Calculated properties

Formula  Symmetry  System  Theory  Remark  Result
HgCd$_6$S$_3$Se$_4$  R3m  -  PET-OMAD-S (machine-learned potential)  -  frequency of the lowest Γ-point optical mode (negative values denote imaginary frequencies) -53.29 cm^-1
Hf$_4$ZrS$_8$Te$_2$  C2/m  at 2 gigapascals  SCAN+rVV10  -  density of states within about 0.4 eV of the Fermi energy 0.172 states/eV per atom
CuInSbO4  Imma  -  SevenNet-0 (machine-learned potential)  without LO-TO splitting  highest optical phonon frequency at Γ 468 cm^-1
Fe$_4$Se$_5$  Cmcm  -  HSE  not the ground state; doubtful: the result may owe much to the strain of another method's geometry  net magnetization 0.90 μB/atom
Ta$_3$Mo$_5$  Imm2  (100) plane strained biaxially by +2%  r²SCAN  -  density of states within about 0.2 eV of the Fermi energy 0.514 states/eV per atom; energy relative to the unstrained structure 19.16 meV/atom; mean biaxial stress (tension positive) 9.152 GPa
Ni$_4$Rh  I4/m  -  optPBE-vdW  -  density of states within about 0.2 eV of the Fermi energy 1.442 states/eV per atom; spin polarization around the Fermi energy -58.77 %; maximum spin magnetic moment on a single atom 0.759 μ_B
Hf3ZrO2Te2  P3m1  -  GGA-PBEsol  -  density of states within about 0.2 eV of the Fermi energy 0.549 states/eV per atom; shear modulus (VRH average) 51.85 GPa; E$_{Hill}$ 137.7 GPa; elastic stiffness c11 188.8 GPa; elastic stiffness c12 97.88 GPa; elastic stiffness c13 94.93 GPa
MgCd$_2$WN$_4$  I$\bar{4}$2m  -  r²SCAN  -  crystal density 6.984 g/cm³; average nearest-neighbor distance 2.002 Å; lattice parameter a 4.835 Å; c-axis lattice parameter 9.946 Å; mean Cd-site bond distance (CN = 4) 2.249 Å
RbLaSe2 (rubidium lanthanum selenide)  R-3m  lattice parameters set to RbLaS2 values  r²SCAN  -  elastic stiffness c13 41.98 GPa; elastic stiffness c33 76.33 GPa; elastic stiffness c44 34.32 GPa; ν$_H$ 0.301; longitudinal wave speed c$_L$ in a polycrystal 4.158 km s⁻¹; isotropic aggregate V$_S$ 2.218 km s⁻¹
Y6Te2S  C2/m  -  r²SCAN  doubtful: the cell's symmetry or starting geometry may have kept it from a lower structure  volume per atom 30.4 A^3/atom
Bi$_3$SbSe$_3$  P2$_1$/m  -  HSE  -  formation energy per atom -0.23 eV atom⁻¹
Nb$_3$Co$_2$Mo$_2$  R$\bar{3}$m  -  GGA-PBEsol  -  density of states within about 0.2 eV of the Fermi energy 1.098 states/eV per atom; spin polarization around the Fermi energy 5.04 %; maximum spin magnetic moment on a single atom 1.244 μ_B
NiAgAl4  P4/mmm  -  SevenNet-l3i5 (machine-learned potential)  -  incompressibility 92 GPa
In$_2$AlPAs$_2$  Pm  -  PET-OMAD-S (machine-learned potential)  without LO-TO splitting  highest optical phonon frequency at Γ 407 cm^-1
K2PdZn2Cl8  C2/m  -  HSE  doubtful: it includes the strain energy of another functional's geometry  formation energy per atom -1.39 eV atom⁻¹
PbP2O6  P-31m  at 7.5 GPa  GLLB-SC  -  harmonic mean of the directional hole effective masses 0.620 m0